At the r2SCAN level, ordered AgCdI1.5Cl1.5 (space group Cm) shows a Hill-averaged shear modulus GH of 4.79 GPa, an E_Hill of 13.38 GPa, a highest Γ-point phonon frequency of the simulation cell of 192.9 cm⁻¹, a mixing energy relative to AgCdCl3 and AgCdI3 in the C2/m structure of 33.26 meV/atom, a polycrystalline Poisson's ratio ν (Hill average) of 0.398 and a longitudinal sound velocity vl (polycrystalline) of 2.361 km/s.
At the r2SCAN level, CdHg2Te3 (space group P3m1) (remark: without LO-TO splitting) shows a maximum zone-center phonon frequency (no LO-TO splitting) of 144 cm⁻¹.
At the SOGGA11-X level, AlSe (aluminum monoselenide) (space group R3m) shows a computed bandgap of 3.54 eV.
According to optB88-vdW, TaGaSeCl4 (space group C2) has an orientationally averaged effective hole mass (harmonic average) of 0.569 m_e.
According to vdW-DF2, InGaSSe (space group Pmn21) (remark: doubtful: it relaxed to a cell whose proportions differ from the given one's by over 8%) has a mean atomic volume of 28.5 Å^3/atom.
At the MACE-MPA-0 (machine-learned potential) level, TbRu2B2 (space group I4/mmm) shows a bulk modulus B0 of 83 GPa.
According to PBEsol, Y2SbSe (space group R-3m) has a formation enthalpy of -1.54 eV/atom.
According to PET-OMAD-S (machine-learned potential), NbRhAl2 (space group P4/mmm) has a Hill-averaged shear modulus GH of 80.31 GPa, an E_Hill of 206.9 GPa, a stiffness matrix element C11 of 273.4 GPa, a stiffness matrix element C12 of 98.80 GPa, a stiffness matrix element C13 of 129.6 GPa and a stiffness matrix element C33 of 208.8 GPa.
According to r2SCAN, NiPtPd8Bi2 (space group C2/m) (under 4.5 GPa) has a mean atomic volume of 15.7 Å^3/atom.
At the PBEsol level, MgAgF3 (space group R-3) (remark: without LO-TO splitting) shows a maximum zone-center phonon frequency (no LO-TO splitting) of 440 cm⁻¹.
According to PBEsol, CsGeSbI6 (space group P312) (lattice parameters set to TlGeSbI6 values) has an ε∞ (isotropic average) of 5.917 and a long-wavelength refractive index n∞ averaged over polarisation directions of 2.432.
According to PBEsol, Mg6PtGa2 (space group P-62m) (remark: without LO-TO splitting) has a maximum zone-center phonon frequency (no LO-TO splitting) of 282 cm⁻¹.
According to r2SCAN, Y3AlN (space group Pm-3m) (biaxially strained by +0.8% in the (111) plane) has a near-Fermi-level density of states (DOS, window half-width ≈ 0.2 eV) of 0.404 states/eV per atom, a direction-averaged ωp of 3.192 eV, an unscreened plasma energy in the basal plane of 3.193 eV, an ωp ∥ c of 3.191 eV, a ρ × λ (directional average) of 22.40 10⁻¹⁶ Ω m² and a ρλ perpendicular to the c-axis of 22.33 10⁻¹⁶ Ω m².
According to PBEsol, SnGe4Pb (space group P3m1) (remark: without LO-TO splitting) has a maximum zone-center phonon frequency (no LO-TO splitting) of 246 cm⁻¹.
At the BEEF-vdW level, Ta2CoAl3 (space group R-3m) (under 7.5 GPa) shows a mean atomic volume of 14.2 Å^3/atom.
At the r2SCAN level, Ga2Al2B2Sb3P3 (space group C2) (remark: doubtful) shows a conduction-band effective mass of 0.30 m_e.
According to r2SCAN, TaNb2C2 (space group R-3m) has a bulk resistivity at room temperature of 16.3 μΩ cm.
According to PBEsol, InSbO3 (space group R3m) (under 6 GPa) has a lowest zone-center optical phonon frequency (negative if imaginary) of 121.0 cm⁻¹, an ε∞ (isotropic average) of 4.710, a long-wavelength refractive index n∞ averaged over polarisation directions of 2.170 and a signed birefringence (nε − nω) of -0.101.
According to r2SCAN, TaVSn2 (space group I4mm) (under 3 GPa) (remark: without LO-TO splitting) has a maximum zone-center phonon frequency (no LO-TO splitting) of 230 cm⁻¹.
According to r2SCANh, Sc2Pt2BiSb (space group P-4m2) has a computed bandgap of 0.57 eV.
According to LDA, Zr6PtIn (space group Pm-3) has a formation enthalpy of -0.46 eV/atom.
According to r2SCAN+SOC, BaCaIrAgN (space group Imma) (biaxially strained by -1% in the (001) plane) has a near-Fermi-level density of states (DOS, window half-width ≈ 0.2 eV) of 0.432 states/eV per atom.
According to WC, CsLiCdS2 (space group I-4m2) (remark: doubtful: it includes the strain energy of another functional's geometry) has a formation enthalpy of -1.10 eV/atom.
According to HISS, ordered Hg0.2Zn0.8Te (space group Imm2) has a computed bandgap of 1.93 eV.
At the r2SCAN level, ordered LiTa0.5Nb2.5O8 (space group P1) shows an orientationally averaged effective hole mass (harmonic average) of 1.953 m_e, a highest Γ-point phonon frequency of the simulation cell of 894.3 cm⁻¹ and a mixing energy relative to LiTa3O8 and LiNb3O8 in the C2/c structure of 1.970 meV/atom.
According to MS-B86bl, VAl (space group P2_1/m) has a mean atomic volume of 14.3 Å^3/atom.
At the mBEEF level, ordered BeSn0.5Ge0.5As2 (space group I-4) (biaxially strained by -1% in the (001) plane) shows an energy relative to the unstrained structure of 1.921 meV/atom and a mean biaxial stress (tension positive) of -1.421 GPa.
According to r2SCAN, ordered Na0.25K0.75Br (space group Cmmm) has a static dielectric constant of 5.8.
At the r2SCAN level, CdSnO3 (cadmium metastannate) (space group R3c) shows a static dielectric constant of 15.5.
At the OFR2 level, SrPbFeBiO6 (space group F-43m) (remark: not the ground state) shows a mean atomic volume of 13.5 Å^3/atom.
According to r2SCAN+rVV10, KCaI2Br (space group P1) (remark: doubtful) has an orientationally averaged effective hole mass (harmonic average) of 1.378 m_e.
According to r2SCAN, Sc4Ru3Ir (space group Im-3m) has a bulk modulus B0 of 159 GPa.